At the hybrid DFT (HSE06) level, Zn6S3Se2Te [P3m1] shows a calculated widest DOS gap near the Fermi level EF of 1.190 eV and a calculated HOMO-LUMO energy gap ΔEHL of 1.190 eV.
At the DFT (r2SCAN) level, GaNiIrMg [No. 216] shows a density of states N(E) averaged over approximately EF ± 0.4 eV of 0.382 states/eV per atom.
According to DD-PBE0, Rh on the Co site (Rh_Co) in CoTlB2O6 [No. 148] (sublattice concentration 1/4) has a calculated widest DOS gap near the Fermi level EF of 2.986 eV and a calculated HOMO-LUMO energy gap ΔEHL of 2.986 eV.
Measurements on TaLiO3 (R3c) find a band gap of 4.6 eV. At the r2SCAN+rVV10 level, LiNbO3-type TaLiO3 shows a calculated widest DOS gap near the Fermi level EF of 4.350 eV and a calculated HOMO-LUMO energy gap ΔEHL of 4.350 eV.